Computed values

Q: What does Quantum ESPRESSO (PBE, charged gate) give for Br|Si3|H at +1% strain with 24×10¹² electrons per cm²?
A: The Stark shift ΔE$_{g}$ is 36 meV, the gate voltage V$_{g}$ is 1.65 V and the CET is 1.40 nm.

Q: What does VASP (PBE, rigid bands) give for H/Si$_{2}$/CN under 3% tensile strain at a hole density of 1.45×10¹³ cm⁻²?
A: The Stark shift ΔE$_{g}$ is -28 meV, the gate voltage V$_{g}$ is -1.58 V and the CET is 1.70 nm.

Task: estimate the VASP (PBE, rigid bands) result for a thin H–Ge$_{1}$Si$_{1}$–H layer compressed by 1% and carrying 1.5×10¹³ excess electrons per square centimeter.
Answer: Stark shift ΔE$_{g}$ 64 meV, gate voltage V$_{g}$ 2.42 V and CET 1.65 nm

Q: What does Quantum ESPRESSO (PBE, charged gate) give for a 2.5% compressively strained H/Ge$_{2}$/methyl film with a sheet electron concentration of 12×10¹² cm⁻²?
A: The Stark shift ΔE$_{g}$ is -24 meV, the gate voltage V$_{g}$ is 2.53 V and the CET is 1.84 nm.

Q: What does Quantum ESPRESSO (PBE, charged gate) give for F|Ge1Si1|CN at +3% strain with 20×10¹² holes per cm²?
A: The Stark shift ΔE$_{g}$ is 22 meV and the CET is 1.76 nm.

Task: estimate the r2SCAN result for H|Si2Ge4|H at −2.8% strain with 8×10¹² holes per cm².
Answer: Stark shift ΔE$_{g}$ -204 meV

Task: estimate the DFT code (LDA, rigid bands) result for the H/Si$_{6}$/H slab under 1.7% compressive strain at a sheet electron density of 1.5×10¹³ cm⁻².
Answer: Stark shift ΔE$_{g}$ -72 meV